Calculated properties

Compound  Space group  System  Theory  Remark  Result  experimental value
LaMgNi4  F-43m  -  DFT (r2SCAN)  the magnetic order is undecided  magnetization M 0.12 Bohr magnetons per atom  -
CuSrO₂  Cmcm  -  r2SCAN+U+rVV10  -  magnetization M 0.00 Bohr magnetons per atom  -
In₂CoLa₆  C2/m  -  DFT (r2SCAN)  -  theoretical density 6.51 g/cm3; energy above the convex hull of competing phases 15 meV atom⁻¹; cohesive energy per atom 4.04 eV atom⁻¹; density of states at the Fermi level 0.92 per eV per atom  -
PbLiCl₃  R3c  -  HSE06, with r2SCAN's spin-orbit correction  -  calculated band gap E_g in the photovoltaic cell 4.19 eV  -
Fe₆TiGe₆  P6/mmm  -  DFT (r2SCAN)  -  magnetization M 0.00 Bohr magnetons per atom  -
Ca2HgSb  Amm2  -  r2SCAN+rVV10  -  volume 28.8 A^3/atom  -
PdCr2O6  Pnnm  -  r2SCAN+U  -  shear modulus 87 GPa; E 224 GPa  -
Ga₂CoFe₅  Pbam  -  DFT (r2SCAN)  -  largest site-resolved magnetic moment 2.72 μ_B; net magnetization 1.72 T; abs(P(E_F)) 1 %; magnetic energy difference ΔE = E_other − E_FM (lowest-energy other order) 135 meV per magnetic atom  -
Ni₆Sc₂B  Fm3̄m  -  DFT (r2SCAN)  the magnetic order is undecided  largest site-resolved magnetic moment 0.15 μ_B; net magnetization 0.09 T; abs(P(E_F)) 48 %; magnetic energy difference ΔE = E_other − E_FM (lowest-energy other order) 3 meV per magnetic atom  -
(331) CuMnTi₂ surface  Fm3̄m  no spin  DFT (r2SCAN)  -  workfunction 3.98 eV  -
Ca2Cu2Si  Immm  -  DFT (r2SCAN)  -  calculated band-gap energy 0.00 eV  -
BiSiTe₃  P3̄1m  -  r2SCAN+rVV10  -  volume 33.7 A^3/atom  -
MgNaAs  P4/nmm  -  hybrid DFT (HSE06)  -  calculated band-gap energy 1.82 eV  -
GaZn₂Ni₃Ti₃  Amm2  -  DFT (r2SCAN)  -  calculated band-gap energy 0.00 eV  -
Nb₂CuLaO₇  I4̄m2  -  DFT (r2SCAN)  -  formation energy -2.76 eV atom⁻¹  -
Al₄SiO₈  P2₁  -  hybrid DFT (HSE06)  -  calculated E_g (direct) 6.09 eV  Al4SiO8 (mullite, Pbam): band gap 7.7 eV (single crystal, electron energy loss)